Relaxed structures from a DFT study of the reaction Mg(C5H5)2(g) + NH2* → NH(MgC5H5)* + C5H6(g) (exchange with a surface group; the two bonds swap partners) at a surface Al atom on otherwise clean AlN(10-10)

They can include metastable forms and reference structures, such as a clean host or a free molecule. Learned potentials proposed many of the starting structures, and made any amorphous part.

A slab (Al48C10H29MgN49), relaxed in r2SCAN+rVV10 with the first 48 atoms held:
137
Lattice="12.4152 0 0 0 9.9456 0 0 0 27.5" pbc="T T F"
H 0 4.48 6
H 3.104 4.48 6
H 6.208 4.48 6
H 9.311 4.48 6
H 0 9.453 6
H 3.104 9.453 6
H 6.208 9.453 6
H 9.311 9.453 6
H 0 2.213 6.542
H 3.104 2.213 6.542
H 6.208 2.213 6.542
H 9.311 2.213 6.542
H 0 7.186 6.542
H 3.104 7.186 6.542
H 6.208 7.186 6.542
H 9.311 7.186 6.542
Al 0 0 7.501
Al 3.104 0 7.501
Al 6.208 0 7.501
Al 9.311 0 7.501
N 0 1.898 7.501
N 3.104 1.898 7.501
N 6.208 1.898 7.501
N 9.311 1.898 7.501
Al 0 4.973 7.501
Al 3.104 4.973 7.501
Al 6.208 4.973 7.501
Al 9.311 4.973 7.501
N 0 6.871 7.501
N 3.104 6.871 7.501
N 6.208 6.871 7.501
N 9.311 6.871 7.501
Al 1.552 2.486 8.397
Al 4.656 2.486 8.397
Al 7.76 2.486 8.397
Al 10.863 2.486 8.397
N 1.552 4.385 8.397
N 4.656 4.385 8.397
N 7.76 4.385 8.397
N 10.863 4.385 8.397
Al 1.552 7.459 8.397
Al 4.656 7.459 8.397
Al 7.76 7.459 8.397
Al 10.863 7.459 8.397
N 1.552 9.357 8.397
N 4.656 9.357 8.397
N 7.76 9.357 8.397
N 10.863 9.357 8.397
N 1.546 1.885 10.175
N 4.644 1.878 10.184
N 7.757 1.884 10.199
N 10.869 1.876 10.182
Al 1.545 4.935 10.184
Al 4.662 4.941 10.177
Al 7.76 4.932 10.197
Al 10.863 4.935 10.203
N 1.556 6.842 10.166
N 4.666 6.843 10.165
N 7.748 6.85 10.188
N 10.869 6.855 10.188
Al 1.53 9.933 10.164
Al 4.669 9.924 10.168
Al 7.764 9.919 10.205
Al 10.871 9.917 10.211
Al 3.112 7.433 11.026
Al 9.311 7.46 11.048
N 3.097 9.32 10.992
Al 3.082 2.488 11.077
Al 6.188 2.469 11.075
Al 9.337 2.473 11.092
Al 12.413 2.488 11.097
N 0.006 4.378 11.077
N 3.122 4.367 11.062
N 6.191 4.365 11.104
N 9.3 4.362 11.087
Al 0.022 7.452 11.06
Al 6.19 7.454 11.066
N 0.025 9.34 11.113
N 6.197 9.341 11.099
N 9.312 9.347 11.108
Al 3.087 9.928 12.721
N 3.13 6.832 12.824
N 3.058 1.868 12.881
N 6.181 1.861 12.906
N 9.339 1.863 12.942
N 12.409 1.871 12.883
Al 0.014 4.923 12.943
Al 3.05 4.93 12.855
Al 6.24 4.935 12.917
N 0.055 6.849 12.899
N 6.173 6.837 12.92
N 9.299 6.824 12.874
Al 6.196 9.905 12.949
Al 9.321 4.915 12.951
Al 0.026 9.926 12.978
Al 9.328 9.906 12.994
Al 7.761 2.584 13.518
Al 10.878 7.523 13.512
Al 7.755 7.566 13.517
Al 1.615 7.535 13.604
N 4.638 4.304 13.728
N 7.746 4.342 13.744
N 1.576 4.363 13.699
N 10.871 4.379 13.689
Al 4.617 7.534 13.695
N 10.89 9.272 13.729
N 4.575 9.355 13.692
Al 4.608 2.406 13.766
Al 1.493 2.566 13.757
Al 10.905 2.579 13.769
N 1.669 9.344 13.796
N 7.74 9.317 13.753
H 4.603 4.611 14.698
Mg 3.289 9.878 15.239
H 2.497 5.63 15.396
H 12.254 0.193 15.551
N 4.411 1.737 15.562
C 12.296 1.24 15.804
H 5.151 6.221 15.765
H 5.306 1.411 15.924
C 2.921 6.523 15.854
C 4.316 6.914 15.852
C 1.053 2.032 15.962
C 11.173 2.063 15.976
H 10.163 1.674 16.089
H 4.101 2.443 16.226
H 2.001 1.608 16.289
C 0.603 3.323 16.468
C 11.653 3.344 16.459
C 2.202 7.48 16.554
H 1.247 4.157 16.7
H 11.029 4.2 16.661
H 1.132 7.478 16.72
C 4.41 8.074 16.682
H 5.333 8.568 16.956
C 3.122 8.45 17.075
H 2.872 9.251 17.764

A slab (Al48C10H29MgN49), relaxed in r2SCAN+rVV10 with the first 48 atoms held:
137
Lattice="12.4152 0 0 0 9.9456 0 0 0 27.5" pbc="T T F"
H 0 4.48 6
H 3.104 4.48 6
H 6.208 4.48 6
H 9.311 4.48 6
H 0 9.453 6
H 3.104 9.453 6
H 6.208 9.453 6
H 9.311 9.453 6
H 0 2.213 6.542
H 3.104 2.213 6.542
H 6.208 2.213 6.542
H 9.311 2.213 6.542
H 0 7.186 6.542
H 3.104 7.186 6.542
H 6.208 7.186 6.542
H 9.311 7.186 6.542
Al 0 0 7.501
Al 3.104 0 7.501
Al 6.208 0 7.501
Al 9.311 0 7.501
N 0 1.898 7.501
N 3.104 1.898 7.501
N 6.208 1.898 7.501
N 9.311 1.898 7.501
Al 0 4.973 7.501
Al 3.104 4.973 7.501
Al 6.208 4.973 7.501
Al 9.311 4.973 7.501
N 0 6.871 7.501
N 3.104 6.871 7.501
N 6.208 6.871 7.501
N 9.311 6.871 7.501
Al 1.552 2.486 8.397
Al 4.656 2.486 8.397
Al 7.76 2.486 8.397
Al 10.863 2.486 8.397
N 1.552 4.385 8.397
N 4.656 4.385 8.397
N 7.76 4.385 8.397
N 10.863 4.385 8.397
Al 1.552 7.459 8.397
Al 4.656 7.459 8.397
Al 7.76 7.459 8.397
Al 10.863 7.459 8.397
N 1.552 9.357 8.397
N 4.656 9.357 8.397
N 7.76 9.357 8.397
N 10.863 9.357 8.397
N 1.565 1.89 10.195
N 4.644 1.881 10.159
N 7.776 1.883 10.161
N 10.837 1.881 10.184
Al 1.564 4.937 10.186
Al 4.644 4.944 10.198
Al 7.779 4.926 10.208
Al 10.849 4.937 10.189
N 1.56 6.842 10.175
N 4.637 6.846 10.184
N 7.77 6.835 10.181
N 10.87 6.847 10.184
Al 1.557 9.924 10.19
Al 4.657 9.917 10.185
Al 7.762 9.922 10.186
Al 10.85 9.92 10.188
Al 6.213 2.481 11.007
Al 12.393 2.463 11.046
Al 6.207 7.439 11.025
N 6.209 9.31 11.05
N 12.411 9.344 11.048
Al 3.131 2.47 11.099
Al 9.291 2.469 11.136
N 0.004 4.357 11.052
N 3.099 4.367 11.149
N 6.195 4.377 11.084
N 9.331 4.362 11.138
Al 0.02 7.467 11.051
Al 3.084 7.462 11.075
Al 9.318 7.452 11.056
N 9.303 9.344 11.091
N 3.111 9.352 11.084
N 6.215 1.837 12.703
N 12.378 1.877 12.839
Al 12.403 4.936 12.82
Al 6.271 4.925 12.904
N 0.04 6.827 12.869
N 3.088 6.826 12.924
N 6.193 6.82 12.88
N 9.326 6.795 12.899
Al 3.096 9.94 12.937
Al 6.224 9.911 12.876
Al 12.408 9.915 12.886
N 3.157 1.91 12.971
N 9.255 1.894 12.988
Al 3.039 4.93 12.979
Al 9.329 4.879 13.026
Al 9.295 9.928 12.959
Al 4.649 7.619 13.479
Al 7.766 7.552 13.516
Al 10.887 7.557 13.497
Al 1.52 2.515 13.56
Al 1.55 7.587 13.74
N 7.743 9.303 13.717
N 10.865 9.305 13.678
N 1.54 9.381 13.66
N 4.666 9.364 13.711
Al 4.828 2.409 13.767
Al 7.596 2.531 13.769
Al 10.849 2.495 13.764
N 1.47 4.321 13.832
N 4.658 4.313 13.771
N 7.749 4.343 13.768
N 10.964 4.354 13.851
H 4.732 4.635 14.737
N 6.16 2.158 15.236
H 10.451 0.798 15.384
Mg 0.019 4.524 15.425
H 0.663 0.863 15.539
H 6.179 1.185 15.542
H 2.553 8.304 15.686
H 12.303 8.411 15.749
C 10.993 1.662 15.768
C 0.001 1.617 15.965
C 1.909 7.47 15.951
H 6.169 2.725 16.079
C 0.491 7.575 16.086
C 10.482 2.654 16.653
C 2.324 6.323 16.676
H 9.441 2.928 16.759
H 3.346 5.996 16.812
C 0.046 6.478 16.842
C 0.34 2.594 16.9
C 1.201 5.727 17.236
H 11.451 6.344 17.21
H 1.333 2.767 17.291
C 11.548 3.246 17.323
H 1.211 4.89 17.917
H 11.472 4.012 18.081

A slab (Al48C5H23MgN49), relaxed in r2SCAN+rVV10 with the first 48 atoms held:
126
Lattice="12.4152 0 0 0 9.9456 0 0 0 27.5" pbc="T T F"
H 0 4.48 6
H 3.104 4.48 6
H 6.208 4.48 6
H 9.311 4.48 6
H 0 9.453 6
H 3.104 9.453 6
H 6.208 9.453 6
H 9.311 9.453 6
H 0 2.213 6.542
H 3.104 2.213 6.542
H 6.208 2.213 6.542
H 9.311 2.213 6.542
H 0 7.186 6.542
H 3.104 7.186 6.542
H 6.208 7.186 6.542
H 9.311 7.186 6.542
Al 0 0 7.501
Al 3.104 0 7.501
Al 6.208 0 7.501
Al 9.311 0 7.501
N 0 1.898 7.501
N 3.104 1.898 7.501
N 6.208 1.898 7.501
N 9.311 1.898 7.501
Al 0 4.973 7.501
Al 3.104 4.973 7.501
Al 6.208 4.973 7.501
Al 9.311 4.973 7.501
N 0 6.871 7.501
N 3.104 6.871 7.501
N 6.208 6.871 7.501
N 9.311 6.871 7.501
Al 1.552 2.486 8.397
Al 4.656 2.486 8.397
Al 7.76 2.486 8.397
Al 10.863 2.486 8.397
N 1.552 4.385 8.397
N 4.656 4.385 8.397
N 7.76 4.385 8.397
N 10.863 4.385 8.397
Al 1.552 7.459 8.397
Al 4.656 7.459 8.397
Al 7.76 7.459 8.397
Al 10.863 7.459 8.397
N 1.552 9.357 8.397
N 4.656 9.357 8.397
N 7.76 9.357 8.397
N 10.863 9.357 8.397
N 1.569 1.885 10.188
N 4.666 1.881 10.174
N 7.761 1.877 10.167
N 10.867 1.883 10.179
Al 1.544 4.932 10.19
Al 4.656 4.937 10.187
Al 7.757 4.933 10.19
Al 10.85 4.93 10.211
N 1.548 6.847 10.177
N 4.654 6.848 10.179
N 7.758 6.84 10.175
N 10.86 6.841 10.181
Al 1.556 9.923 10.197
Al 4.659 9.923 10.194
Al 7.76 9.917 10.19
Al 10.866 9.915 10.193
Al 9.299 2.481 11.049
Al 9.308 7.438 11.047
Al 3.097 7.477 11.031
Al 6.211 7.462 11.03
Al 12.411 7.457 11.045
Al 0.013 2.48 11.051
Al 3.139 2.466 11.095
Al 6.212 2.463 11.083
N 3.107 4.361 11.071
N 6.208 4.363 11.087
N 9.284 4.37 11.128
N 12.408 4.367 11.095
N 0.002 9.342 11.087
N 6.21 9.336 11.077
N 9.314 9.323 11.073
N 3.106 9.356 11.09
N 9.336 1.858 12.839
N 0.028 1.862 12.891
N 3.158 1.886 12.929
N 6.225 1.871 12.856
Al 3.04 4.947 12.869
Al 6.251 4.916 12.891
N 3.092 6.837 12.858
N 6.227 6.819 12.875
N 9.289 6.803 12.906
N 12.406 6.827 12.883
Al 6.203 9.939 12.94
Al 9.328 9.906 12.914
Al 9.262 4.889 13.021
Al 12.398 4.925 12.968
Al 0.008 9.906 12.961
Al 3.114 9.935 12.975
Al 10.876 2.585 13.505
Al 1.547 7.579 13.517
Al 4.657 7.58 13.468
Al 7.756 7.614 13.504
Al 10.852 7.564 13.523
Al 1.592 2.597 13.55
N 4.635 4.418 13.635
Al 7.787 2.409 13.704
N 1.549 4.358 13.724
N 1.558 9.323 13.728
N 4.668 9.312 13.712
N 10.861 9.315 13.716
N 7.769 9.357 13.706
N 10.846 4.335 13.75
Al 4.727 2.492 13.879
N 7.683 4.271 13.881
H 4.56 4.572 14.645
H 9.197 1.194 15.338
N 5.144 2.69 15.613
C 8.621 1.905 15.924
Mg 6.869 3.638 15.87
H 9.909 3.759 16
H 5.076 1.928 16.278
C 9.15 3.141 16.461
H 7.109 0.503 16.77
C 7.668 1.419 16.886
C 8.446 3.437 17.627
C 7.534 2.355 17.894
H 8.606 4.303 18.256
H 6.844 2.306 18.724
